Simulation summary

* hexagonal silicon dioxide in P6₂22, hexagonal: PBE energy per atom referenced to the P6422 structure 0.00 meV atom⁻¹